First-principles data

With r2SCAN with HSE06 band edges, we obtain for a Br-for-Te substitution (Br(Te)) in orthorhombic FeTe₂ (optimal growth conditions for forming the defect) a formation energy with the Fermi level at midgap of 1.73 eV.

Calculations on a Sc-on-Sb antisite (Sc(Sb)) in double perovskite ScCa₂SbO₆ with r2SCAN with HSE06 band edges (remark: further charges may be stable) yield a full width at half maximum of the emission band at 300 K for electron capture at charge -1 of 0.66 eV.

Calculations on N vacancy in Ba2CaC6O6N6 (R-3) (in equilibrium with the phases into which the crystal would decompose) with r2SCAN with HSE06 band edges (remark: further charges may be stable) yield a formation energy at the VBM for charge state +1 of -0.97 eV, a formation energy at the VBM for charge state 0 of 2.14 eV and a formation energy at the VBM for charge state -1 of 6.46 eV.

With r2SCAN, we obtain for the (102) facet of berthierite (FeSb₂S₄) (Pnma, orthorhombic) (outermost layer Sb, subsurface S) a site-projected magnetic moment of the outermost Fe atoms of 3.32 Bohr magnetons.

Calculations on a La-for-Sr substitution (La(Sr)) in rhombohedral Ca₈SrAs₆ (R3̄, rhombohedral) with r2SCAN+rVV10 with HSE06 band edges (remark: further charges may be stable) yield a number of unpaired electrons per defect of charge +1 of 0.00 and a number of unpaired electrons per defect of charge 0 of 1.

With r2SCAN, we obtain for a F-for-O substitution adjacent to a vacancy on the O sublattice (F(O)–V(O)) in cubic Y₂O₃ (Ia3̄, cubic) (remark: F_O–v_O(-1) has rearranged away from the named sites) a binding energy of the complex (F(O)′ + V(O)× -> (F(O)–V(O))′, > 0 is attractive) of 0.05 eV.

With r2SCAN, we obtain for the (101) tetragonal HfZnN₂ surface (I4₁/amd, tetragonal) (outermost layer ZnN, subsurface HfN, from the bulk band edges) an electron affinity of 3.3 eV.

Calculations on the (101̄0) rhombohedral BaGeF₆ surface (R3̄m, rhombohedral) (outermost layer F (out of 3 F), subsurface 2 F (out of 3 F) and BaGe) with r2SCAN yield a calculated energy gap at the surface of 6.62 eV.

With HSE06, we obtain for the (100) surface of As2TeSe2 (C2/m) (ending in Te over As, from the bulk band edges) an electron affinity of 4.1 eV.

Calculations on a statistically disordered mixed crystal of Pb₀.₈₇₅Fe₀.₁₂₅S (Fm3̄m, cubic) with HSE06 yield a calculated Eg of 0.9 eV.

Calculations on an Y-on-Al antisite (Y(Al)) in triclinic AlYBa₂Se₅ (P1̄, triclinic) with r2SCAN+rVV10 with HSE06 band edges yield a transition level ε(0/+1) measured from the VBM of 0.35 eV and a transition level ε(0/+1) measured down from the CBM of 2.18 eV.

Calculations on the (010) Tutton salt Cs₂Mn(SO₄)₂·6H₂O surface (outermost layer O, subsurface OH, from the bulk band edges) with r2SCAN+U yield an electron affinity of 1.4 eV.

Calculations on a vacancy on the Pd sublattice (V(Pd)) in monoclinic PdZnLa₂O₆ (P2₁/c, monoclinic) (Δμ from equilibrium with the host's decomposition products) with r2SCAN with HSE06 band edges (remark: further charges may be stable) yield a formation energy with the Fermi level at midgap of 5.05 eV.

Calculations on the (001) surface of Ca4As2S (I-42d) (ending in half a plane of S over 2 Ca, from the bulk band edges) with HSE06 yield an electron affinity of 1.6 eV.

With r2SCAN+rVV10, we obtain for orthorhombic TaSe₅ (Cmcm, orthorhombic) an exfoliation energy (E_exf) of 17.6 meV/Å², an exfoliation energy per atom of 65 meV/atom, a N(EF) of the monolayer of 0.21 per eV per atom, a monolayer work function of 4.38 eV and a monolayer thickness excluding van der Waals radii of 4.62 angstrom.

With r2SCAN+rVV10, we obtain for the (201) orthorhombic TiBa₂As₃ surface (Cmcm, orthorhombic) (outermost layer Ba, subsurface As) a Ba surface-atom displacement along the outward normal, referenced to the slab center of -0.31 angstrom.

With HSE06, we obtain for the (001) tetragonal Be₂GeSiAs₄ surface (I4̄, tetragonal) (outermost layer a half layer of As, subsurface BeGe, from the bulk band edges) an ionization potential (IP) of 5.6 eV.

Calculations on a neutral vacancy on the Ir sublattice (V(Ir)) in monoclinic Ir₃Sr₂O₈ (C2/m, monoclinic) (4h site at (0, 0.25, 0.5), Ir-rich conditions) with r2SCAN yield a defect formation enthalpy ΔHf of 1.7 eV.

With r2SCAN with HSE06 band edges, we obtain for interstitial H (Hᵢ) in tetragonal HgAg₂SiS₄ (I4̄2m, tetragonal) (optimal growth conditions for forming the defect) (remark: further charges may be stable) a formation energy with the Fermi level at midgap of 1.02 eV.

With r2SCAN with HSE06 band edges, we obtain for O on P's site in Ca3Si8P14 (P21/c) (site 4e at 0.41 0.1 0.29, in the growth that favours it most) a formation energy with the Fermi level at midgap of 1.87 eV.

With r2SCAN with HSE06 band edges, we obtain for a native S interstitial (Sᵢ) in orthorhombic Cu₂SiS₃ (Cmc2₁, orthorhombic) (optimal growth conditions for forming the defect) (remark: further charges may be stable) a formation energy at the VBM for charge state 0 of 2.97 eV, a formation energy at the VBM for charge state -1 of 4.94 eV and a formation energy at the VBM for charge state -2 of 6.35 eV.

With r2SCAN, we obtain for a Ca-for-Al substitution adjacent to a Ca-for-Al substitution (Ca(Al)–Ca(Al)) in wurtzite AlN (P6₃mc, hexagonal) a transition level ε(+1/+2) measured from the VBM of -0.35 eV, a transition level ε(0/+1) measured from the VBM of 0.09 eV, a transition level ε(-1/0) measured from the VBM of 0.60 eV and a transition level ε(-2/-1) measured from the VBM of 1.37 eV.

Calculations on Ca vacancy in Ca3SbBO3 (P63/mmc) (site 4f at 1/3 2/3 0.61, in the growth that favours it most) with r2SCAN with HSE06 band edges (remark: further charges may be stable) yield a formation energy at the VBM for charge state -1 of 2.54 eV and a formation energy at the VBM for charge state -2 of 3.66 eV.

With r2SCAN, we obtain for the (001) orthorhombic ordered ScSe₀.₂S₀.₈ surface (Immm, orthorhombic) (outermost layer a half layer of ScSe, subsurface S) a specific surface energy of 0.8 J m-2.